Computed values

[r2SCAN] Ni3B (Pnma): resistivity rise at 300 K = 0.39 % per K, resistivity at 77 K = 2.1 μΩ cm, resistivity of 8nm wire along best of three axes at 300 K = 22 μΩ cm, current weighted mean free path at 300 K = 6.6 nm, Drude lifetime at 300 K = 22 fs, electronic thermal conductivity by Wiedemann Franz at 300 K = 43 W/(m K)
[r2SCAN] Er2CdGe2 (P4/mbm): resistivity rise at 300 K = 0.35 % per K, resistivity at 77 K = 6.7 μΩ cm, resistivity of 8nm wire along best of three axes at 300 K = 46 μΩ cm, current weighted mean free path at 300 K = 9.1 nm, Drude lifetime at 300 K = 14 fs, electronic thermal conductivity by Wiedemann Franz at 300 K = 20 W/(m K)
[PBEsol+SOC] Ga4Pt2Ba (Immm, orthorhombic): resistivity rise at 300 K = 0.35 % per K, resistivity at 77 K = 3.4 μΩ cm, resistivity of 8nm wire along best of three axes at 300 K = 21 μΩ cm, current weighted mean free path at 300 K = 9.3 nm, Drude lifetime at 300 K = 12 fs, electronic thermal conductivity by Wiedemann Franz at 300 K = 39 W/(m K)
[r2SCAN] Y5SiS4 (I4/m, tetragonal): resistivity rise at 300 K = 0.37 % per K, resistivity at 77 K = 2.8 μΩ cm, resistivity of 8nm wire along best of three axes at 300 K = 31 μΩ cm, current weighted mean free path at 300 K = 8.1 nm, Drude lifetime at 300 K = 9.9 fs, electronic thermal conductivity by Wiedemann Franz at 300 K = 37 W/(m K)
[r2SCAN] Ir2HfAl (I4/mmm): resistivity rise at 300 K = 0.35 % per K, resistivity at 77 K = 2.3 μΩ cm, resistivity of 8nm wire along best of three axes at 300 K = 6.6 μΩ cm, current weighted mean free path at 300 K = 16 nm, Drude lifetime at 300 K = 15 fs, electronic thermal conductivity by Wiedemann Franz at 300 K = 63 W/(m K)
[r2SCAN] Zr3C2O (C2/m, monoclinic): resistivity rise at 300 K = 0.46 % per K, resistivity at 77 K = 1.2 μΩ cm, resistivity of 8nm wire along best of three axes at 300 K = 34 μΩ cm, current weighted mean free path at 300 K = 8.5 nm, Drude lifetime at 300 K = 11 fs, electronic thermal conductivity by Wiedemann Franz at 300 K = 42 W/(m K)
[r2SCAN] TiGe (Cmcm): resistivity rise at 300 K = 0.38 % per K, resistivity at 77 K = 4.7 μΩ cm, resistivity of 8nm wire along best of three axes at 300 K = 53 μΩ cm, current weighted mean free path at 300 K = 6.4 nm, Drude lifetime at 300 K = 16 fs, electronic thermal conductivity by Wiedemann Franz at 300 K = 19 W/(m K)
[r2SCAN] La8As4Se3S (R-3m): resistivity rise at 300 K = 0.35 % per K, resistivity at 77 K = 3.6 μΩ cm, resistivity of 8nm wire along best of three axes at 300 K = 47 μΩ cm, current weighted mean free path at 300 K = 9.9 nm, Drude lifetime at 300 K = 15 fs, electronic thermal conductivity by Wiedemann Franz at 300 K = 35 W/(m K)